DFT results

tetragonal (P42/nmc) phase of Hf₀.₅Zr₀.₅O₂ doped with Ga on 6.25% of cation sites, with 1.56% of the O sites vacant for charge compensation, clamped to the polar phase's (111) plane at -3% biaxial strain, in its own lowest orientation, one quasi-random Hf15Zr15Ga2O63 cell / r²SCAN (remark: the same calculation in r2SCAN+rVV10 missed its lab check; the tetragonal cell is distorted, and is tetragonal only on average) / energy relative to the antipolar Pbca film: -47.0 meV per formula unit